r2SCAN meta-GGA gives GaMo2O8Tl (P-3m1, #164) a nearest-neighbour Mo–O distance of 1.72 angstrom, a nearest-neighbour Ga–O distance of 1.95 angstrom and a nearest-neighbour Tl–O distance of 2.97 angstrom.
r²SCAN+rVV10 gives Cl6KNaPa (P-31c, #163) a nearest-neighbour Pa–Cl distance of 2.65 angstrom, a nearest-neighbour Na–Cl distance of 2.78 angstrom and a nearest-neighbour K–Cl distance of 3.09 angstrom.
r2SCAN meta-GGA gives NiAl2S4 (Imma) a nearest-neighbour Ni–S distance of 2.28 angstrom and a nearest-neighbour Al–S distance of 2.39 angstrom.
r²SCAN+U gives As2MnNaO7 (C2, #5) a nearest-neighbour As–O distance of 1.65 angstrom, a nearest-neighbour Mn–O distance of 1.90 angstrom and a nearest-neighbour Na–O distance of 2.26 angstrom.
r²SCAN+rVV10 gives C20H20N2O6 (P-1, #2) a nearest-neighbour C–H distance of 1.08 angstrom, a nearest-neighbour H–O distance of 1.09 angstrom, a nearest-neighbour C–O distance of 1.22 angstrom, a nearest-neighbour C–N distance of 1.34 angstrom and a NN C–C separation of 1.39 angstrom.
r²SCAN+rVV10 gives Br10FeY6 (P-1, #2) a nearest-neighbour Y–Fe distance of 2.53 angstrom and a nearest-neighbour Y–Br distance of 2.78 angstrom.
r2SCAN meta-GGA gives LaNiSn (Pnma) a nearest-neighbour Ni–Sn distance of 2.61 angstrom and a nearest-neighbour La–Ni distance of 2.97 angstrom.
r²SCAN+rVV10 predicts that As8Te3 (R-3m) has a NN As–As separation of 2.56 angstrom and a nearest-neighbour As–Te distance of 2.78 angstrom.
r2SCAN meta-GGA gives La10N3Sn4 (I4/mmm, #139) a nearest-neighbour La–N distance of 2.51 angstrom and a nearest-neighbour La–Sn distance of 3.35 angstrom.
r²SCAN+rVV10 gives Ag3Pd3Te8 (R-3m) a nearest-neighbour Pd–Te distance of 2.70 angstrom and a nearest-neighbour Ag–Te distance of 2.72 angstrom.
r²SCAN+rVV10 predicts that NaClO4·2H2O (P-1, #2) has a nearest-neighbour H–O distance of 0.97 angstrom, a nearest-neighbour Cl–O distance of 1.44 angstrom and a nearest-neighbour Na–O distance of 2.33 angstrom.
r²SCAN+rVV10 gives Br6CdCs2Sn (Fm-3m, #225) a nearest-neighbour Cd–Br distance of 2.75 angstrom, a nearest-neighbour Sn–Br distance of 2.89 angstrom and a nearest-neighbour Cs–Br distance of 3.99 angstrom.